Calculated properties

We ran r²SCAN on VCrH$_4$ in I4$_1$/amd (species: H2) and found that its decomposition energy per H$_2$ released is 0.15 eV per molecule and its mass of H$_2$ liberated in step 1 per unit mass of starting material is 1.88 %.
When K$_2$NaRhH$_6$ in Fm-3m is calculated with r²SCAN, the decomposition energy per H$_2$ released is 1.39 eV per molecule and the mass of H$_2$ liberated in step 1 per unit mass of starting material is 2.88 %.